Computed values

formula & system & theory & remark & net charge of the adsorbed species by Bader partitioning [e] & ΔΦ [eV] \\
\hline
PhSH adsorbed on Ru(0001), with a quarter layer of O in hcp hollows (2×2) & coverage 0.99 per nm², intact & r2SCAN+rVV10 & at best metastable, as a reacted form is lower in r2SCAN+rVV10 & 0.15 & -0.86 \\